Crystal; Symmetry; Theory; Result
trigonal Rb2NbF6; P-3m1; r²SCAN; "largest atomic moment 0.48 μB; magnetisation 0.00 T"
L21 Ni2FeAl; -; r²SCAN; "largest atomic moment 3.09 μB; magnetisation 0.94 T; size of the spin polarisation at Fermi level 63 %; lead of parallel spins over the best other order 15.6 meV per magnetic atom"
orthorhombic KMo2Br7; Pmmn; r2SCAN+rVV10; "largest atomic moment 1.79 μB; magnetisation 0.00 T"
monoclinic Bi2FeAlO6; C2/m; r2SCAN+U; "largest atomic moment 3.86 μB; magnetisation 0.00 T; lead of parallel spins over the best other order -131 meV per magnetic atom"